Calculated properties

compound  symmetry  method  remark  result
1L-MoSSe/1L-platinum diselenide  -  r2SCAN+rVV10 with HSE06 band edges  -  barrier height for electrons going from PtSe2 to MoSSe 0.409 eV
amorphous SiO2/HfO2 with a mixed-oxide dipole layer (50% Ac, 50% Al)  -  r2SCAN  a learned potential made the glass  ΔVth -0.325 V; added stack thickness Δt 2.66 angstrom; energy relative to the crystalline oxide, normalised per cation -0.267 eV
tin dioxide (100) covered by barium selenide (100), fit 2  -  r2SCAN+rVV10  -  work of separation 0.914 J m-2; shortest interfacial contact distance 2.51 angstrom; interfacial dipole shift -2.33 eV
Fm-3m MgO(100) on Pna21 BiInO3(110)  -  r2SCAN+rVV10  -  work of separation 0.579 J m-2; shortest interfacial contact distance 2.12 angstrom; interfacial dipole shift 0.121 eV
BL ThLaTe6  -  r2SCAN+rVV10  -  normal stiffness 49.4 GPa/nm; interlayer shear stiffness 14.3 GPa/nm; vertical gap between the layers' outermost atomic centres 3.67 angstrom
aluminum(100)/lithium orthoniobate (100) Schottky contact  -  r2SCAN+rVV10 with HSE06 band edges  this method failed a lab check: a barrier's change between two metals on one substrate  electron Schottky barrier 1.07 eV; hole Schottky barrier 4.41 eV
1L-molybdenum diselenide/1L-ZrSSe  -  r2SCAN+rVV10  -  interlayer binding energy per unit area 15.6 meV/Å²; interlayer separation 3.49 angstrom; dipole-induced potential step at the interface -0.0860 eV
CaO3  Aea2  r2SCAN+rVV10  -  DFT (r2SCAN+rVV10) work of adhesion to the silver (111) surface 0.60 J m-2; r2SCAN+rVV10 interfacial energy with Ag(111) 1.35 J m-2; Wad/W_coh with Ag(111) (r²SCAN+rVV10) 0.26
TlErS2(0001) covered by AlTi4N3(0001)  -  r2SCAN+rVV10  this method failed a lab check: work of separation  work of separation 0.909 J m-2
potassium telluride (110) covered by copper tantalum selenide (110)  -  r2SCAN+rVV10  -  work of separation 0.972 J m-2; shortest interfacial contact distance 2.47 angstrom; interfacial dipole shift 0.672 eV
W3Co on amorphous SiO2  -  r2SCAN with HSE06 band edges  a learned potential made the glass; doubtful  hole Schottky barrier 5.05 eV
Fm-3m Al(111) on P63/mmc Zr3Al3C5(0001), fit 2  -  r2SCAN+rVV10  -  work of separation 2.12 J m-2; shortest interfacial contact distance 2.68 angstrom; ΔΦ (Al relative to Zr3Al3C5) 1.41 eV
BL ThTe2  -  r2SCAN+rVV10  this method failed a lab check: work of separation  work of separation 0.229 J m-2
nickel(001) on top of baddeleyite-type zirconia(111)  -  r2SCAN+rVV10  -  interface spacing 1.43 angstrom
potassium tantalate/PbHf0.75Ge0.25O3 on PbHf0.75Ge0.25O3(001)  -  a dielectric-dependent hybrid + spin-orbit coupling  this method failed a lab check: barrier for electrons  barrier height for electrons going from KTaO3 to PbHf0.75Ge0.25O3 0.329 eV
PbSn0.5Ti0.5O3/SrSn0.5Ti0.5O3 on PbSn0.5Ti0.5O3(001)  -  a dielectric-dependent hybrid + spin-orbit coupling  this method failed a lab check: barrier for electrons  barrier height for electrons going from PbSn0.5Ti0.5O3 to SrSn0.5Ti0.5O3 0.850 eV